Calculated properties

* reaction Rh(cod)(Cp)* → Rh(cyclo[CCH2CH2CHCHCH2CH2CH])(Cp)* + H* on Rh(211) precovered with 7.9 NH per nm², 1.78 nm² cell, cod: 1,5-cyclooctadiene: r2SCAN+rVV10//rev-vdW-DF2 (remark: the same calculation in rev-vdW-DF2 missed its lab check on clean surfaces' barriers; the slab's lower magnetic state isn't used) activation barrier relative to the adsorbed reactant 1.31 eV, apparent activation barrier, referenced to the gas-phase reactant 0.02 eV
* sinoite (Si2N2O), nitrogen–boron complex (N_O–B_Si), charge -1, spin 1/2, about C1 symmetry, nucleus: N with 1 B at 1.51 Å and 1 Si at 1.69 Å, part of the defect and with the most spin: PBEsol on HSE06 geometries ¹⁴N isotropic hyperfine coupling constant 20.3 MHz, nitrogen-14 anisotropic hyperfine parameter (A∥ − a)/2 34.1 MHz, ¹⁴N quadrupole coupling constant e²qQ/h 4.59 MHz, spin-up minus spin-down electron count in the atom's Voronoi cell 0.739 electrons
* adsorbate-free Pt (111) facet, Si atom (in C2H6Si; bonded to 2 C, and to 2 Pt of the surface) of the adsorbed product of the step SiMe3* → SiMe2* + Me* (earlier: SiMe3(NMe2) dissociates at its bond to NMe2), coverage 0.94 per nm²: r2SCAN ΔSCF on r2SCAN+rVV10 geometries (remark: its lab check passed, but had no case like this; the program warned about the relaxation's electronic state; the product may have lower forms) BE(Si 2p3/2) relative to the Fermi edge with single-line experimental calibration 99.45 eV
* amorphous oxide with a metal composition of In:Ga:Zn = 2:1:3, In atom (bonded to 6 O; 3.33 Å from the defect) at interstitial H (charge -1; as H on metal; nearest metals In at 1.8 Å, Ga at 1.9 Å, Zn at 2.5 Å, Zn at 3.2 Å and In at 3.3 Å): r2SCAN (remark: not checked against measurements; a learned potential made the glass; usually not the lowest form at this charge; includes a lasting rearrangement of the glass; without the cell's charged background, about 0.2 eV higher per unit of positive charge; with the core hole its sign may differ) initial-state contribution to the In 1s binding energy shift from the average over In atoms in the defect-free film 0.03 eV, initial-state In 1s core-level shift (CLS) from the same atom's binding energy in the pristine structure 0.08 eV
* V2N (space group P-31m, no. 162), vacancy-assisted bismuth migration, on V's site, paired with a vacancy of V: PBEsol on r2SCAN geometries (remark: not checked against measurements; the host rearranges differently round the pair and the lone vacancy) solute–vacancy binding energy (positive = attractive) 3.10 eV
* a-Ga-Zn-O (cation ratio Ga:Zn = 1:2), O atom (bonded to 2 Ga and 1 Zn; to 2 Ga and 2 Zn without the defect; 3.00 Å from the defect) at interstitial H (charge -1; as H on metal; nearest metals Zn at 1.6 Å, Zn at 2.0 Å, Zn at 2.4 Å, Ga at 2.5 Å and Ga at 2.9 Å): r2SCAN (remark: such values missed their lab check; a learned potential made the glass; usually not the lowest form at this charge; includes a lasting rearrangement of the glass) ¹⁷O NMR quadrupolar coupling parameter C_Q 5.00 MHz, asymmetry η_Q of the quadrupole coupling tensor 0.37
* Ta in place of one Al atom 2.1 Å below the Al/Ru-terminated RuAl(110) surface: RPBE on rescaled rev-vdW-DF2 geometries (remark: the same calculation in rev-vdW-DF2 missed its lab check on pure metals) formation energy of substitutional Ta on the Al site (referenced to the elemental solids) -0.52 eV, ΔE_seg (this site minus the equivalent site at 4.2 Å depth) -0.05 eV
* the reaction Co(acac)3* + H* → Co(acac)2* + Hacac* on Co/Si-terminated CoSi2(110), Hacac: acetylacetone (enol), acac: acetylacetonate: rev-vdW-DF2 (remark: this method missed its lab check; only an estimate, as no saddle converged) reaction barrier referenced to the separately adsorbed reactants 1.05 eV